Within PBEsol on HSE06 geometries, the B-Be pair (B_Ga–Be_i) in GaN (charge +1, spin 1/2, about Cs symmetry, nucleus: Ga with 4 N at 1.93 to 1.95 Å, 4.81 Å from the atom with the most spin, mean of 2 alike) (remark: this charge is never the stable one) is found to have a quadrupole coupling eQVzz/h of ⁶⁹Ga of 2.49 MHz and a net spin on the atom (in its Voronoi cell) of 0.006 electrons.

the surface reaction CH3CHCHC_ads → CH2CHCHC_ads + H_ads on NiSi(010) terminated by both Ni and Si atoms (axis convention b < a < c) was studied in optB88-vdW//rev-vdW-DF2 (remark: not checked against measurements), where its reaction energy (each species adsorbed separately) equals 0.02 eV.

an F atom in an interstitial site at the Σ5 (310) symmetric tilt grain boundary with tilt axis [001] in fluorite CoSi2 (one solute per 0.89 nm² of boundary area) was studied in DFT (PBEsol) (remark: not checked against measurements), where its segregation energy from its most stable form, which pushes one Co off its site into an interstice, in bulk CoSi2 (negative if bound) (most stable site) equals -1.29 eV.

The substitutional-interstitial Mo-N pair (Mo on the Ru site) in Ru [P6_3/mmc] (supercell size: 96 sites) was studied in DFT (r2SCAN) (remark: not checked against measurements), where its binding energy (of the most stable configuration found, positive if they attract) equals 0.423 eV.

Within binary-encounter-Bethe (BEB) theory on G0W0 levels//ωB97X-D3(BJ), gaseous TaO(NH2)2 (name: diamidooxotantalum) (remark: not checked against measurements) is found to have a total electron-impact ionization cross section at 50 eV of 11.8 Å², a total electron-impact ionization cross section at 70 eV of 12.5 Å², a total electron-impact ionization cross section at 100 eV of 12.3 Å², a total electron-impact ionization cross section at 200 eV of 9.94 Å², a total electron-impact ionization cross section at 500 eV of 5.94 Å² and a total electron-impact ionization cross section at 1000 eV of 3.63 Å².

Within DFT (r2SCAN), an In atom (bonded to 6 O; 3.78 Å from the defect) at an O vacancy with one H 2.3 Å away (charge -1; as H on metal; the missing O was bonded to 2 In and 2 Ga; the metals nearest to the vacant site are In at 1.8 Å, Ga at 2.2 Å, In at 2.4 Å, Ga at 2.4 Å and In at 2.8 Å) in amorphous In-Ga-Zn oxide (In:Ga:Zn = 3:2:1) (remark: such values missed their lab check, which had only other elements; a learned potential made the glass; metals trap two of the electrons, and in HSE06 such forms are almost never as stable as charge +1) is found to have a quadrupole coupling C_Q of ¹¹⁵In of 264 MHz and a field-gradient asymmetry η of 0.23.

Within hybrid DFT (HSE06), an N dangling bond (backed by three Ga) with added F near the interface of HfO2 on GaN(0001) (1.2 Å into the GaN from interface 2, the N face, (000-1), of GaN against HfO2) (remark: one site in one model; the site was built around H, so may be tight; a lower structure may be missing; the passivant also bonds to other atoms; not checked against measurements) is found to have a binding energy (positive if bound) relative to interstitial F 5.1 Å into the GaN (Fermi level at the VBM of GaN) of 3.41 eV.

An O atom (of a hydroxyl; neighbours Ga at 1.89 Å (which has 4 O), Ga at 1.90 Å (4 O); H at 1.018 Å; 1.02 Å from the defect) at interstitial H (charge +1; as a hydroxyl; nearest metals Ga at 2.3 Å, Ga at 2.5 Å, Ga at 2.6 Å, Ga at 3.0 Å and Ga at 3.2 Å) in amorphous In-Ga oxide (In:Ga = 1:5) (1 eV broadening, energy scale calibrated to ZnO's measured peak) was studied in LAK with a full core hole on r2SCAN geometries (remark: such values missed their lab check; a learned potential made the glass), where its onset of the O K-edge absorption (where the cross-section reaches 0.25 Mb) equals 534.11 eV, its centroid of the O K-edge absorption (over 528 to 548 eV) equals 539.77 eV, its peak energy of the O K-edge absorption (1st of 2 peaks) equals 536.2 eV and its peak energy of the O K-edge absorption (2nd of 2 peaks) equals 539.8 eV.

Within r2SCAN on r2SCAN+rVV10 geometries, the adsorbed product of the step O-H* + (O)2TiCl2* → (O)3TiCl* + HCl (earlier: TiCl4 binds at O-H and loses Cl as HCl, then the grafted group loses Cl as HCl to another O-H) on (0001)-oriented α-Al2O3 with its surface hydroxylated to 15.3 bridging OH per nm² (0.73 nm⁻² coverage) (remark: the product may have lower forms) is found to have a shift of the vacuum level by the adsorbate (relative to the adsorbate-free surface) of 0.86 eV.

Within r2SCAN ΔSCF on r2SCAN+rVV10 geometries, a C atom (bonded to 3 H and C; one of 4 alike) of intact adsorbed Si(OEt)4 on Mo(110) with half a monolayer of O adsorbed at three-fold hollows in a (2×1) pattern (0.89 nm⁻² coverage) (remark: its lab check passed, but had no case like this; at best metastable, as a reacted form is lower; the hole is probably overscreened in this small cell) is found to have a core-level C 1s binding energy (from the Fermi level, calibrated to one measured line) of 285.18 eV.

Within DFT (PBEsol), the band of the Si-O stretch of OH bonded to Hf and Si (mixed with the torsion of OH bonded to Si; 2 modes per cell) at the reacting site before the step Hf-O-H* + Ti(OMe)4 → Hf-O-Ti(OMe)3* + MeOH (earlier: HfCl4 binds at O-H and loses Cl as HCl, then H2O replaces the grafted group's Cl with OH, releasing HCl (three times)) on Q³ α-cristobalite SiO2(101) surface (4.9 SiOH nm⁻²) (cell covering 1.6 square nanometres) is found to have a mean length of the stretching bonds of 1.679 Å.

a t-ZrO2 (001) slab in vacuum (P42/nmc, 4 cation layers) (2 adsorbed H2O per face per 26 Å² surface unit cell, indices based on a 3.6 × 3.6 × 5.2 Å unit cell) was studied in r2SCAN+rVV10 (remark: not checked against measurements; it may have no barrier to the lower form; only metastable), where its energy relative to the bulk monoclinic (P21/c) phase and free H2O at 0 K equals 86.6 meV per cation and its energy above the lowest structure found for this film equals 100 meV per cation.

Within hybrid DFT (HSE06), the oxygen vacancy (V_O) close to the interface of indium-terminated InAs(001) with Al2O3 (3.2 Å into the amorphous Al2O3 from interface 2, the lower cation-terminated (001) face of InAs against Al2O3, at a site bonded to 3 Al) (remark: one site in one model; one charge is only metastable; includes a wider rearrangement of the stack; a nearby site is lower; a lower state of another sort isn't counted; a lower structure may be missing; this method missed its lab check) is found to have a transition level above valence band of InAs (+2/+1) of 3.45 eV, a transition level below conduction band of InAs (+2/+1) of -3.21 eV, a transition level above valence band of amorphous Al2O3 (+2/+1) of 5.43 eV, a transition level below conduction band of amorphous Al2O3 (+2/+1) of 0.01 eV, a transition level above valence band of InAs (+2/0) of 2.05 eV and a transition level below conduction band of InAs (+2/0) of -1.80 eV.

a vacancy on a Mo site near the interface of amorphous SiO2 on monolayer MoS2 (3.1 Å into the monolayer MoS2 from interface 1, at a site bonded to 6 S, Fermi level at the VBM of monolayer MoS2, against bcc Mo) was studied in HISS (remark: one site in one model; a hybrid's energy for a metal is a doubtful reference; not checked against measurements), where its formation energy (charge +1) equals 7.87 eV.

The band of the Si-H stretch of SiH2 bonded to N and O (the lower in wavenumber of 2 such; one mode per cell) at the reacting site before the step O-SiH2(NHtBu)* + H2O → O-SiH2(OH)* + tBuNH2 (earlier: SiH2(NHtBu)2 binds at O-H and loses NHtBu as tBuNH2) on amorphous InGaZnO4 with 6.9 OH/nm² (cell covering 1.2 square nanometres) was studied in rev-vdW-DF2 (remark: one small patch, and a learned potential made the glass), where its mean length of the stretching bonds equals 1.501 Å.

The La-Ta pair (La_Hf–Ta_Hf) in monoclinic HfO2 [P2_1/c] (charge -1, spin 1/2, about C1 symmetry, nucleus: O with 1 Ta at 2.04 Å and 2 Hf at 2.08 to 2.13 Å, 2.04 Å from the atom with the most spin) was studied in PBEsol on HSE06 geometries, where its isotropic ¹⁷O hyperfine coupling a equals 3.68 MHz, its axial ¹⁷O hyperfine coupling b (A∥ = a + 2b) equals -2.98 MHz and its net spin on the atom (in its Voronoi cell) equals 0.036 electrons.

H2O on Rh(111) at an initial Cp coverage of 1.9 nm⁻² (1.57 nm² of surface per periodic cell) was studied in rev-vdW-DF2, where its longest O-H bond length within the adsorbate equals 0.99 Å.

Within ωB97M-V//ωB97X-D3(BJ), the gas-phase ligand exchange Rh(C2H4)2(acac) + Si2H6 → RhH(C2H4)2 + CH3C(O)CHC(CH3)OSiH2SiH3 (acac: acetylacetonate) (remark: not checked against measurements) is found to have a reaction enthalpy at 298 K of 96.7 kJ/mol, a Gibbs energy of reaction at 100 °C and 1 bar of 80.2 kJ/mol, a Gibbs energy of reaction at 200 °C and 1 bar of 75.9 kJ/mol, a Gibbs energy of reaction at 300 °C and 1 bar of 71.6 kJ/mol and a Gibbs energy of reaction at 400 °C and 1 bar of 67.4 kJ/mol.

a single Pd adatom at a B step (with a triangular microfacet) of Zn(0001) was studied in RPBE (remark: a lower site may have been missed; the adatom is metastable, as it's lower once it enters or rearranges the surface), where its energy at the step's foot relative to the terrace equals -0.533 eV.

Within transition-state theory with Eckart tunneling on PW6B95-D3(BJ)//ωB97X-D3(BJ), gas-phase abstraction from SiH3N(CH3)2 by atomic oxygen to form SiH3N(CH2)(CH3) and OH is found to have a log10 of the rate constant in cm³ molecule⁻¹ s⁻¹ (100 °C, high-pressure limit) of -9.6, a log10 of the rate constant in cm³ molecule⁻¹ s⁻¹ (200 °C, high-pressure limit) of -9.9, a log10 of the rate constant in cm³ molecule⁻¹ s⁻¹ (300 °C, high-pressure limit) of -10.2 and a log10 of the rate constant in cm³ molecule⁻¹ s⁻¹ (400 °C, high-pressure limit) of -10.4.

the reaction Ni(CH2CHCH2)(Cp)* → Ni(cyclo[CCHCHCHCH])(CH2CHCH2)* + H* on Al/Ni-terminated NiAl(110) precovered with 4.3 C2H5 per nm² (0.94 nm² of surface per periodic cell) was studied in harmonic transition-state theory on optB88-vdW//rev-vdW-DF2 (remark: the same calculation in rev-vdW-DF2 missed its lab check on clean surfaces' barriers; the layer rearranges into a higher form than its reference, and a lower one may exist; may be too fast, as any rise to the separated fragments isn't counted), where its log10 of the forward rate constant in s⁻¹ (200 °C) equals -0.7, its log10 of the forward rate constant in s⁻¹ (300 °C) equals 1.5, its log10 of the forward rate constant in s⁻¹ (400 °C) equals 3.1 and its log10 of the reaction probability per collision from the gas (300 °C, if the layer doesn't block it) equals -11.8.

A substitutional Se atom in diamond (C) (charge +1, spin 1/2, about Cs symmetry, nucleus: C with 4 C at 1.54 to 1.57 Å, 2.95 Å from the atom with the most spin, mean of 2 alike) was studied in r2SCAN on HSE06 geometries, where its net spin on the atom (in its Voronoi cell) equals 0.013 electrons.

Within r2SCAN with HSE06 band edges, interstitial C in rhombohedral LaAlO3 [R-3c] (in the growth that favours it most, with chemical potentials relative to the elements of 0 eV for C) (remark: a lower state may be missing; not checked against measurements) is found to have a formation energy with Fermi level in mid gap of 6.85 eV.

O-deficient t-ZrO2 (P42/nmc) with 1.56% of O sites vacant and uncompensated (in its most stable orientation for a coherent match to the (111) plane of the polar polymorph under -2% biaxial strain, Zr32O63 supercell) was studied in DFT (r2SCAN) (remark: the same calculation in r2SCAN+rVV10 missed its lab check), where its energy relative to the polar Pca21 film equals 6.8 meV per formula unit.

the reaction Al(Me-amd)I* → Al(Me-amd)* + I* on Al/Cu-terminated θ-CuAl2(101) (Me-amd: N,N'-dimethylacetamidinate) was studied in rev-vdW-DF2 (remark: this method puts whole depositions too far uphill), where its reaction energy (each species adsorbed separately) equals -0.10 eV.

A Si atom (in C3H9Si; bonded to 3 C, and to 3 Ta of the surface) of reacted SiMe3Cl (split into C3H9Si (on Ta) and Cl (on Ta)) on bare Ta(110) (coverage 0.81 per nm²) was studied in PBEsol ΔSCF on r2SCAN+rVV10 geometries (remark: its lab check passed, but had no case like this; other products may be lower), where its core-level Si 2p3/2 binding energy (from the Fermi level, calibrated to one measured line) equals 99.87 eV.

An O atom (bonded to 2 In and 2 Zn; 3.78 Å from the defect) at an O vacancy (charge +2; the missing O was bonded to 2 In and 1 Zn; nearest metals In at 2.4 Å, Zn at 2.6 Å, In at 2.8 Å, In at 3.0 Å and In at 3.1 Å) in amorphous indium-zinc oxide (2:1 In:Zn) was studied in LAK on r2SCAN geometries (remark: such values missed their lab check; a learned potential made the glass), where its quadrupole coupling C_Q of ¹⁷O equals 2.07 MHz.

the reaction SiBrI3* → SiI3* + Br* on Si-terminated hexagonal MoSi2(10-11) was studied in harmonic transition-state theory on r2SCAN+rVV10//rev-vdW-DF2 (remark: the same calculation in rev-vdW-DF2 missed its lab check on barriers; the surface itself rearranges; an adsorbate has partly split), where its log10 of the backward rate constant in s⁻¹ (300 °C, per site at unit coverages) equals -9.2.

Within r2SCAN molecular dynamics, the recoil ejection of Mg from the surface of hydroxylated MgO(111), with 13.1 bridging OH per nm² (Mg atom 2.02 Å below the topmost atom, with 6 Mg-O bonds to the surface, 22.13 eV recoil along the outward surface normal, 0.91 nm² cell, 0 K, single trajectory) is found to have a magnetic moment within the Mg's atomic spheres (at 85.83 fs) of 0.03 μB.

an extra B atom in amorphous Ti35Al15N50 (in one cell, at the highest saddle of the easiest endless path, with nearby atoms N 1.43, N 1.44, Ti 2.23, Ti 2.33, Ti 2.53 Å away, without zero-point energy) was studied in DFT (r2SCAN) (remark: not checked against measurements; a cell of the glass isn't fully settled; the settled glass's own saddles weren't calculated, which makes the barrier unsure; for H in metallic glasses such barriers are mostly above the measured ones; a learned potential made the glass), where its activation energy of permeation (per atom, from α-rhombohedral B) equals 2.27 eV.

Within r2SCAN + harmonic transition-state theory, migration of the Cl interstitial in TiSi2 [Cmcm] (Cl kicks out Si and occupies its site during migration, slowest axis ∥ [010]) (remark: not checked against measurements; one hop wasn't confirmed by a DFT saddle, so a barrier may be higher; most of the impurity would be trapped at vacancies, so a measured diffusivity would be lower; reaching this path from the most stable site may cost more) is found to have a log10 of the diffusivity in m²/s (100 °C) of -25.0, a log10 of the diffusivity in m²/s (400 °C) of -16.3, a log10 of the diffusivity in m²/s (800 °C) of -12.3, an activation energy of diffusion (Arrhenius slope at 400 °C) of 1.44 eV and a log10 of the diffusion prefactor D0 in m²/s (400 °C) of -5.6.

the surface reaction PF2_ads → PF_ads + F_ads on RuAl(110), Al/Ru termination was studied in harmonic transition-state theory on r2SCAN+rVV10//rev-vdW-DF2 (remark: the same calculation in rev-vdW-DF2 missed its lab check on barriers; the slab's lower magnetic state isn't used), where its log10 of the forward rate constant in s⁻¹ (200 °C) equals 9.5, its log10 of the forward rate constant in s⁻¹ (300 °C) equals 10.1, its log10 of the forward rate constant in s⁻¹ (400 °C) equals 10.5 and its log10 of the backward rate constant in s⁻¹ (300 °C, per site at unit coverages) equals 8.4.